- AsP [C2/m], Ge on P's site: hybrid DFT (HSE06) (remark: further charges may be stable) transition level above valence band (+1/0) 0.05 eV, transition level below conduction band (+1/0) 0.22 eV
- CuPN2 [I-42d], N vacancy: hybrid DFT (HSE06) transition level above valence band (0/-1) 1.55 eV, transition level below conduction band (0/-1) 1.74 eV
- CaAs2O6 [P-31m, No. 162], substitutional C on the O site (CO): r2SCAN with HSE06 band edges (remark: further charges may be stable) transition level above valence band (+4/+2) 2.35 eV, transition level below conduction band (+4/+2) 3.36 eV, transition level above valence band (+2/+1) 2.81 eV, transition level below conduction band (+2/+1) 2.90 eV, transition level above valence band (+1/0) 2.94 eV, transition level below conduction band (+1/0) 2.77 eV
- olivine-type Mg2GeSe4, Ge interstitial (Ge_i): r2SCAN with HSE06 band edges (remark: further charges may be stable) transition level above valence band (+4/+2) 0.22 eV, transition level below conduction band (+4/+2) 2.21 eV, transition level above valence band (+2/0) 1.55 eV, transition level below conduction band (+2/0) 0.88 eV, transition level above valence band (0/-1) 1.85 eV, transition level below conduction band (0/-1) 0.57 eV
- MgSiAsP [I2_12_12_1, No. 24], Si-on-Mg antisite (SiMg): hybrid DFT (HSE06) transition level above valence band (+2/+1) 1.16 eV, transition level below conduction band (+2/+1) 0.73 eV, transition level above valence band (+1/0) 1.40 eV, transition level below conduction band (+1/0) 0.50 eV
- Pb4Zr3TiO12 [P1], O vacancy, site 1a at 0.5 0.91 0.01: r2SCAN with HSE06 band edges (remark: further charges may be stable) transition level above valence band (+2/0) 2.86 eV, transition level below conduction band (+2/0) 1.11 eV
- scheelite-type YVO4 [I41/a], interstitial V: r2SCAN with HSE06 band edges transition level above valence band (+5/+4) 0.77 eV, transition level below conduction band (+5/+4) 3.63 eV, transition level above valence band (+4/+3) 1.27 eV, transition level below conduction band (+4/+3) 3.13 eV, transition level above valence band (+3/+2) 2.18 eV, transition level below conduction band (+3/+2) 2.22 eV
- CsYCdSe3 [Cmcm], Cd on Y's site: DD-RSH-CAM (remark: further charges may be stable) transition level above valence band (+1/-1) 1.00 eV, transition level below conduction band (+1/-1) 2.78 eV
- Dy2O3 [Ia-3], interstitial O: r2SCAN with HSE06 band edges (remark: 4f levels left out) transition level above valence band (+1/0) 0.73 eV, transition level below conduction band (+1/0) 4.76 eV, transition level above valence band (0/-2) 1.85 eV, transition level below conduction band (0/-2) 3.64 eV
- GaAl7N8 [Cm, No. 8], Ga vacancy (VGa): hybrid DFT (HSE06) transition level above valence band (-2/-3) 2.94 eV, transition level below conduction band (-2/-3) 2.29 eV
- perovskite barium zirconium trisulfide [Pnma, No. 62], S interstitial (S_i): r2SCAN+rVV10 with HSE06 band edges (remark: further charges may be stable) transition level above valence band (+4/+2) 0.46 eV, transition level below conduction band (+4/+2) 1.35 eV, transition level above valence band (+2/0) 0.74 eV, transition level below conduction band (+2/0) 1.07 eV
- HP2-silicon(IV) sulfide [P2_1/c, No. 14], substitutional B on the Si site (BSi), atomic position 4e: 0.06, 0.14, 0.34: DD-RSH-CAM transition level above valence band (0/-1) 1.50 eV, transition level below conduction band (0/-1) 3.19 eV
- NbOF3 [Cmcm], interstitial H: DD-RSH-CAM transition level above valence band (+1/0) 5.84 eV, transition level below conduction band (+1/0) 0.01 eV
- wurtzite-stannite CZGeS, substitutional Pm on the Cu site (PmCu): hybrid DFT (HSE06) (remark: further charges may be stable; 4f levels left out) transition level above valence band (+2/0) 1.00 eV, transition level below conduction band (+2/0) 0.77 eV
- KLaTe2 [R-3m, No. 166], H interstitial (H_i): DD-RSH-CAM transition level above valence band (+1/-1) 1.33 eV, transition level below conduction band (+1/-1) 1.22 eV
- InAsS4 [I-4, No. 82], substitutional F on the S site (FS): r2SCAN+rVV10 with HSE06 band edges transition level above valence band (+1/0) 1.34 eV, transition level below conduction band (+1/0) 1.59 eV, transition level above valence band (0/-1) 1.48 eV, transition level below conduction band (0/-1) 1.46 eV
- tellurium [R-3, No. 148], Sb substitutional (SbTe): hybrid DFT (HSE06) transition level above valence band (0/-1) 0.00 eV, transition level below conduction band (0/-1) 0.89 eV
- K3Cd2SbO6 [C2/m], In on Cd's site: r2SCAN with HSE06 band edges (remark: further charges may be stable) transition level above valence band (+1/0) 3.28 eV, transition level below conduction band (+1/0) 0.05 eV
- BaY4Si5O17 [P2_1/m, No. 11], Ba-on-Y antisite (BaY), 4f position, fractional coordinates 0.35, 0.66, 0.02: hybrid DFT (HSE06) (remark: further charges may be stable) transition level above valence band (0/-1) 0.98 eV, transition level below conduction band (0/-1) 5.67 eV
- HgCd2Te2Se [Cmc2_1, No. 36], substitutional In on the Cd site (InCd): hybrid DFT (HSE06) transition level above valence band (+1/0) 1.01 eV, transition level below conduction band (+1/0) 0.00 eV
- Ga3AlN4 [Pm, No. 6], N-on-Al antisite (NAl): hybrid DFT (HSE06) transition level above valence band (-1/-2) 3.51 eV, transition level below conduction band (-1/-2) 0.21 eV
- Mg2GaPN4 [Pmn2_1, No. 31], Ga vacancy (VGa): r2SCAN with HSE06 band edges transition level above valence band (-2/-3) 2.47 eV, transition level below conduction band (-2/-3) 1.58 eV
- alpha-aluminum(III) oxide [R-3c, No. 167], substitutional Hf on the Al site neighboring substitutional F on the O site (HfAl–FO): PBE0 transition level above valence band (+2/+1) 6.37 eV, transition level above valence band (+1/0) 6.72 eV, transition level above valence band (0/-1) 7.02 eV, transition level above valence band (-1/-2) 7.59 eV
- Mg2TeSe [P3m1, No. 156], substitutional Al on the Mg site (AlMg), on the 1b lattice site, (x, y, z) = (1/3, 2/3, 0.46): r2SCAN+rVV10 with HSE06 band edges transition level above valence band (+1/0) 2.60 eV, transition level below conduction band (+1/0) 0.06 eV
- low-temperature La2WO6, substitutional Nb on the W site (NbW), at (0.05, 0.73, 0.82), Wyckoff 4a: hybrid DFT (HSE06) transition level above valence band (+3/+2) 0.52 eV, transition level below conduction band (+3/+2) 4.23 eV
- Al2GeO4F2 [Pnma, No. 62], F vacancy (VF): r2SCAN with HSE06 band edges (remark: further charges may be stable) transition level above valence band (+1/0) 5.39 eV, transition level below conduction band (+1/0) 1.08 eV, transition level above valence band (0/-1) 5.80 eV, transition level below conduction band (0/-1) 0.66 eV
- beta-germanium disulphide [P2_1/c, No. 14], substitutional Co on the Ge site (CoGe), atomic position 4e: 0.33, 0.15, 0.72: r2SCAN+rVV10 with HSE06 band edges transition level above valence band (+1/0) 0.49 eV, transition level below conduction band (+1/0) 2.98 eV, transition level above valence band (0/-1) 1.40 eV, transition level below conduction band (0/-1) 2.07 eV, transition level above valence band (-1/-2) 2.58 eV, transition level below conduction band (-1/-2) 0.89 eV
- russellite bismuth tungsten oxide, W interstitial (W_i): hybrid DFT (HSE06) transition level above valence band (+6/+4) 2.42 eV, transition level below conduction band (+6/+4) 0.93 eV, transition level above valence band (+4/+2) 2.82 eV, transition level below conduction band (+4/+2) 0.54 eV
- zinc-blende magnesium selenide [F-43m, No. 216], substitutional Li on the Mg site (LiMg): DD-RSH-CAM (remark: further charges may be stable) transition level above valence band (+1/0) 1.18 eV, transition level below conduction band (+1/0) 3.44 eV, transition level above valence band (0/-1) 1.26 eV, transition level below conduction band (0/-1) 3.36 eV
- post-perovskite magnesium metagermanate [Cmcm, No. 63], H interstitial (H_i): DD-RSH-CAM (remark: further charges may be stable) transition level above valence band (+1/-1) 5.81 eV, transition level below conduction band (+1/-1) 0.43 eV
- CuMg2GaSe4 [I-42m, No. 121], substitutional N on the Se site (NSe): DD-RSH-CAM (remark: further charges may be stable) transition level above valence band (0/-1) 1.74 eV, transition level below conduction band (0/-1) 1.30 eV
- orthorhombic calcium zirconium trioxide, substitutional Fe on the Zr site (FeZr): hybrid DFT (HSE06) transition level above valence band (+2/+1) 0.65 eV, transition level below conduction band (+2/+1) 5.02 eV, transition level above valence band (+1/0) 1.22 eV, transition level below conduction band (+1/0) 4.44 eV, transition level above valence band (0/-1) 1.24 eV, transition level below conduction band (0/-1) 4.42 eV